Simulation summary

- CoCu5Al4 (C2/m), (010) facet, 5.9-Å-thick slab: HSE06 (remark: doubtful) spin polarisation near the Fermi level -10.93 %
- AuCu3 (P6_3/mmc), copper-site manganese, substituted fraction x = 1/18: r²SCAN+rVV10 spin polarisation near the Fermi level -3.95 %, net spin moment of the cell 4.231 μB, largest spin moment on one atom 4.130 μB
- CmSe2 (P4/nmm), selenium-site arsenic (8-fold site), substituted fraction x = 1/16: LDA (remark: doubtful) spin polarisation near the Fermi level -8.70 %, net spin moment of the cell 55.34 μB
- MnAu4Ag (P4/mmm), (101) surface, 12.5 Å film: HSE06 (remark: not the ground state; doubtful) spin polarisation near the Fermi level -5.47 %